Q: What does HSE06 (on a learned potential's structures, which DFT didn't relax again where its forces were small, with any size correction from that potential's own relaxations, and in HSE06's lattice) give for tetragonal PaLaO4 [No. 88] (ion: O, by: vacancy, directions: 3)?
A: The HSE06 migration energy for three-dimensional vacancy-mediated O diffusion is 0.51 eV.

Task: estimate the HSE06 (on a learned potential's structures, which DFT didn't relax again where its forces were small, with any size correction from that potential's own relaxations, and in HSE06's lattice) result for LN-type zinc metatitanate (ion: O, by: vacancy, directions: 3).
Answer: HSE06 migration energy for three-dimensional vacancy-mediated O diffusion 0.95 eV

Task: estimate the a search for hops corrected in HSE06 (with a learned potential, which alone relaxed some or all structures) result for CaCu3O4 [Pm-3n] (ion: O, by: vacancy, directions: 3) (remark: here with no correction for the supercell's size).
Answer: HSE06 migration energy for three-dimensional vacancy-mediated O diffusion 0.46 eV